AlNi2Nb (P4/mmm) by AM05 -> atomic volume 13 Å³ per atom